RPBE-D3//r2SCAN+rVV10 predicts that benzaldehyde adsorbed on Si(100)-(2×1), with one Cl on each dimer atom (0.85 intact molecules per nm²) (remark: not checked against measurements; at best metastable, as a reacted form is lower in r2SCAN+rVV10) has an adsorption energy (negative if bound) of -0.36 eV. RPA+rSE@PBEsol//r2SCAN+rVV10 gives AlMe3 adsorbed on amorphous SiO2 with 4.1 Si-CH3 per nm² (0.69 intact molecules per nm²) (remark: not checked against measurements; one small patch, and a learned potential made the glass; counts from the monomer, though the vapour can be largely dimers; at best metastable, as a reacted form is lower in r2SCAN+rVV10) an adsorption energy (negative if bound) of -0.77 eV. r2SCAN+rVV10 gives dicobalt hexacarbonyl tert-butylacetylene adsorbed on bare amorphous InGaZnO4 (coverage 0.86 per nm², intact) (remark: not checked against measurements; one small patch, and a learned potential made the glass) an adsorption energy (negative if bound) of -1.51 eV. rev-vdW-DF2 predicts that MoH2Cp2 adsorbed on Si-terminated tetragonal MoSi2(112) precovered with 15.7 Si per nm² (1.65 nm² cell) (remark: this method missed its lab check on clean surfaces; the surface itself rearranges; the layer rearranges into a lower form than its reference; an adsorbed state may be short-lived; the search may have missed a lower arrangement of the layer; the layer is metastable) has an adsorption energy E$_{ads}$ (negative = bound) of -1.94 eV.